DFT results

Crystal	Symmetry	expt.	Method	Remark	Enthalpy of formation [eV per atom]
PbTiO<sub>3</sub>	R3m, No. 160	PbTiO3 (macedonite, P4mm): formation enthalpy -1198.7 kJ/mol (298.15 K)	PBEsol	doubtful: it includes the strain energy of another functional's geometry	-2.35
TiNF	F-43m	-	PBEsol	-	-1.94
ordered CuCl<sub>0.5</sub>Br<sub>0.5</sub>	P3m1, No. 156	-	PET-MAD-S 1.6 (machine-learned potential)	-	-0.48
W<sub>7</sub>Re	P-4m2, No. 115	-	PET-MAD-S 1.6 (machine-learned potential)	-	0.10
MnTiP<sub>2</sub>	P-3m1, No. 164	-	PBE	-	-0.84
Ga2Al2SnO8	C2/m	-	MACE-MPA-0 (machine-learned potential)	-	-2.39
Li<sub>4</sub>SrSe<sub>2</sub>I<sub>2</sub>	P4/mmm, No. 123	-	PET-MAD-S 1.6 (machine-learned potential)	-	-1.57
ordered Al<sub>0.25</sub>Ga<sub>0.75</sub>P<sub>0.75</sub>As<sub>0.25</sub>	Cm, No. 8	-	PBE	-	-0.48
ordered Cd<sub>0.5</sub>Zn<sub>0.5</sub>Se	R3m, No. 160	-	PBE	-	-0.65
Bi<sub>4</sub>O<sub>4</sub>TeSe	Cmmm, No. 65	-	SevenNet-l3i5 (machine-learned potential)	-	-0.94
InSb<sub>3</sub>Se<sub>3</sub>Te<sub>3</sub>	Cm, No. 8	-	PBE+D3(BJ)	-	-0.15
Zn<sub>3</sub>GeO<sub>4</sub>	Cm, No. 8	-	LDA	doubtful: it includes the strain energy of another functional's geometry	-1.32
AlB3N4	Imm2	-	LDA	doubtful: it includes the strain energy of another functional's geometry	-1.09
Mo<sub>2</sub>Ru<sub>2</sub>CP<sub>3</sub>	P3m1, No. 156	-	r2SCAN	-	-0.21
Al<sub>2</sub>NP	R3m, No. 160	-	PBE+D3	-	-0.77
Hf<sub>4</sub>CN<sub>2</sub>	Cccm, No. 66	-	PET-OMat-S (machine-learned potential)	-	-1.37
CuCrTaO<sub>4</sub>	P4<sub>1</sub>22, No. 91	-	PBE+U	-	-2.26
Mo6AlSi	Pm-3	-	SCAN	doubtful: it includes the strain energy of another functional's geometry	-0.28
Pb2TiZrO6	P4/mcc	-	SevenNet-l3i5 (machine-learned potential)	-	-2.34
MgBe<sub>4</sub>Au<sub>3</sub>	R3, No. 146	-	MACE-MPA-0 (machine-learned potential)	-	-0.10
GeO<sub>2</sub>	C222<sub>1</sub>, No. 20	GeO2 (phase not stated): formation enthalpy -580 kJ/mol (298 K)	r2SCAN	doubtful: it includes the strain energy of another functional's geometry	-1.74
CdHg<sub>2</sub>Zn<sub>3</sub>Te<sub>6</sub>	Cm, No. 8	-	LAK	doubtful: it includes the strain energy of another functional's geometry	-0.36
ordered Ba<sub>0.5</sub>Sr<sub>0.5</sub>Mg<sub>2</sub>Bi<sub>2</sub>	P-3m1, No. 164	-	PBE	-	-0.61
PtNi<sub>3</sub>Ge<sub>4</sub>	Pmc2<sub>1</sub>, No. 26	-	PBEsol	doubtful: it includes the strain energy of another functional's geometry	-0.40